| crystal | symmetry | case | theory | remark | result |
|---|---|---|---|---|---|
| reaction Al(CH3CH(CH2)CH3)* + H* → Al* + CH3CH(CH3)CH3* on Al/Cu-terminated η2-CuAl(001) (axes b < c < a) | - | - | harmonic transition-state theory on rev-vdW-DF2 | this method missed its lab check on barriers | base-10 logarithm of the per-site reverse rate constant in s⁻¹ at 300 °C and unit coverages -0.1 |
| 4H-SiC | P63mc, #186 | Mg substitutional on Si (MgSi), 4H polytype, charge 0, C3v symmetry, local vibrational mode: the 3rd highest of 3, mostly of atoms other than the defect's Mg, degenerate, in a phonon gap | r2SCAN | - | mode KE fraction on one C (2.13 Å from defect Mg) 0.58; fractional contribution to the mode kinetic energy from a Si atom in the neighbourhood of the defect 0.06; mode kinetic energy fraction on the defect Mg 0.03 |